Task: estimate the r2SCAN+rVV10 result for Al2GaSb3 in Pmn21.
Answer: net moment 0.00 μB/atom

Q: What does r2SCAN+rVV10 give for Sn4As3 in R-3m?
A: The density is 6.66 g/cm³, the energy above competing phases is -7 meV/atom, the cohesive energy is 3.38 eV/atom and the states at Fermi level is 0.26 per eV per atom.

Q: What does DFT (r2SCAN) give for rutile SnO2 in P42/mnm?
A: The shear modulus is 99 GPa and the Young's modulus is 255 GPa.
When SnO2 (P42/mnm) is measured, the shear modulus is 101.7 GPa and the Young's modulus is 263 GPa (298 K).

Q: What does DFT (r2SCAN) give for GdBaO2(01-12) in R-3m?
A: The surface energy is 0.55 J/m2.

Q: What does DFT (r2SCAN) give for Nb5Au2 in I4/mmm?
A: The shear modulus is 32 GPa and the Young's modulus is 92 GPa.

Q: What does r2SCAN+rVV10 give for Al5BeMg9Cu4LiTe20 in I-4?
A: The volume is 29.7 Å³/atom.

Q: What does r2SCAN+rVV10 give for Rb2KZr2I7 in C2/c?
A: The energy of formation is -1.33 eV/atom.

Task: estimate the r2SCAN+rVV10 result for Ga4PdRbGe2 in P4/mmm.
Answer: density 6.36 g/cm³, energy above competing phases 52 meV/atom, cohesive energy 3.42 eV/atom and states at Fermi level 0.34 per eV per atom

Q: What does DFT (r2SCAN) give for Ta2ZrO7 in C2/c?
A: The shear modulus is 78 GPa and the Young's modulus is 200 GPa.

Task: estimate the DFT (r2SCAN) result for trirutile Al2TeO6 (face: (0 0 1)).
Answer: mean surface energy of the equilibrium shape 1.57 J/m², flatness of the equilibrium shape 1, elongation of the equilibrium shape 1.33, sphericity of the equilibrium shape 0.90, formation energy of a 5 nm particle -2.254 eV per atom and share of the equilibrium shape on {001} 8 %

Task: estimate the DFT (r2SCAN) result for Mo2BaO5(11-2) in P2/m (slab: large).
Answer: adsorption energy of H by r2SCAN -0.84 eV, adsorption energy of N by r2SCAN -1.46 eV and adsorption energy of H less that of N by r2SCAN 0.62 eV

Q: What does DFT (r2SCAN) give for LiCu3ZnSi2S7 in Cc?
A: The density is 3.56 g/cm³, the energy above competing phases is 20 meV/atom and the cohesive energy is 3.95 eV/atom.

Q: What does DFT (r2SCAN) give for Cs2Cu6P5 in I4/mmm?
A: The net moment is 0.00 μB/atom.

Q: What does DFT (r2SCAN) give for Ta4Mo3S14 in R3?
A: The density is 5.86 g/cm³, the energy above competing phases is 11 meV/atom, the cohesive energy is 5.38 eV/atom and the states at Fermi level is 0.28 per eV per atom.

Task: estimate the r2SCAN+rVV10 result for LiAl7As6Se2 in Pmc21.
Answer: calculated least direct gap 2.20 eV

Task: estimate the DFT (r2SCAN) result for BiY3S6(10-1) in P21/m.
Answer: ionization energy 5.68 eV

Q: What does DFT (r2SCAN) give for WP12O24 in C2/m?
A: The energy of formation is -1.89 eV/atom.

Q: What does DFT (r2SCAN) give for Pd6Ac2Si(112) in P4mm?
A: The surface energy is 1.07 J/m2.

Q: What does DFT (r2SCAN) give for La2Th2UO10 in R-3m?
A: The bulk modulus is 174 GPa.

Q: What does hybrid DFT (HSE06) give for In2Ca7O10 in P-1?
A: The calculated band gap is 4.62 eV.

Task: estimate the DFT (r2SCAN) result for Ru4HgPb3O14 in Pmna (remark: the magnetic order is undecided).
Answer: net moment 0.01 μB/atom

Q: What does DFT (r2SCAN) give for alpha-Zn2BaAs2 in Pnma?
A: The density is 5.99 g/cm³, the energy above competing phases is -113 meV/atom and the cohesive energy is 2.98 eV/atom.

Q: What does DFT (r2SCAN) give for WHf15O32(11-1) in P1?
A: The surface energy is 1.78 J/m2.

Q: What does DFT (r2SCAN) give for Rh2Ca2Li in Immm?
A: The net moment is 0.00 μB/atom.